Computed values

With binary-encounter-Bethe (BEB) theory on Hartree-Fock orbitals with an ωB97M-V threshold, we obtain for gaseous PF2 (name: phosphorus difluoride) (remark: not checked against measurements) a kiz (Maxwellian, Te = 2 eV) of 1.3e-16 m³/s, a kiz (Maxwellian, Te = 3 eV) of 8.4e-16 m³/s, a kiz (Maxwellian, Te = 5 eV) of 4.9e-15 m³/s and a kiz (Maxwellian, Te = 10 eV) of 2.6e-14 m³/s. With rev-vdW-DF2//r²SCAN+rVV10, we obtain for the etch step CCl4(g) → CCl3 (near the surface, with no covalent bond to it) + Cl (on 1 Zr), where the CCl3 is held as a cation (CCl4 breaking its C-Cl bond) on pristine monoclinic ZrO2(-111) (cell area 1.33 nm²) (remark: not checked against measurements) an activation energy from the adsorbed state of 1.01 eV, a transition-state energy relative to the separated reactants of 0.35 eV, an Eb,rev of 0.10 eV and an effective barrier, defined as the largest rise from any state to a later state of 1.01 eV. With harmonic transition-state theory on optB88-vdW//rev-vdW-DF2, we obtain for the conversion of Al(CH3)* + H* to Al* + CH4* over the rhodium (211) surface (remark: the same calculation in rev-vdW-DF2 missed its lab check on barriers) a log10 of the forward rate coefficient in s⁻¹ per surface site at 200 °C, for unit coverages of the reactants of -0.3, a log10 of the forward rate coefficient in s⁻¹ per surface site at 300 °C, for unit coverages of the reactants of 1.9, a log10 of the forward rate coefficient in s⁻¹ per surface site at 400 °C, for unit coverages of the reactants of 3.5 and a 300 °C reverse rate constant per site at unit coverages, log10(k/s⁻¹) of 3.9. Calculations on the polar Pca2₁ phase of ZrO2 with 12.5 cat.% Lu and 12.5 cat.% Nb (fully relaxed Zr24Lu4Nb4O64 supercell, one special quasi-random structure) with DFT (r2SCAN) (remark: not checked against measurements) yield an ε∞ (mean) of 5.11. With DFT (r2SCAN), we obtain for interfacial In in the Cu(111)/Ti-TiN(111) coincidence interface (Ti-terminated TiN) (1 solute per 0.66 nm², 4:3 surface unit cell match, twist angle 30°, TiN strain -2.4% and -2.4%) (remark: this method missed its lab check; an idealized interface, with no sites tried inside the TiN; the conductor would break within itself first) a Rice-Wang strengthening energy per solute atom (positive = strengthening, negative = embrittling), solute remaining on the Cu surface of -1.09 eV and a work of separation with solute minus that without, per area (solute on the Cu side of the fracture) of -0.26 J m⁻². With rev-vdW-DF2, we obtain for CO/Co(0001), clean surface (molecularly adsorbed at 1.19 per nm²) a closest bonding distance of adsorbate C to surface Co of 1.97 Å. Calculations on P21/c ZrO2 with 6.25% of the cations replaced by Ti (film constrained in plane to the (001) net of the polar phase, biaxially strained by +2%, own lowest-energy orientation, alloy modeled by one Zr30Ti2O64 SQS) with HSE06 on r²SCAN+rVV10 geometries (remark: not checked against measurements) yield a relative energy with respect to the ferroelectric Pca2_1 film of -91.8 meV per formula unit. With ωB97M-V/C-PCM//B3LYP-D4, we obtain for the aqueous-phase hydrolysis of the In-P linkage by water in the InCl2(H2O)-PH2 cluster representing InP (extra explicit H2O: 3, medium: pure water, reaction: hydrolysis) (remark: this method missed its lab check; the metal has fewer neighbors than in many solids, so may react far more easily than its film; the metal may hold too few waters; ωB97M-V's barriers on metals are below measured ones) an effective activation Gibbs energy at 25 °C (maximum rise above the lowest preceding minimum, reactants included) of 79.5 kJ mol⁻¹ and a log10 k (Eyring, per bond, k in s⁻¹, 25 °C, pure water) of -1.1.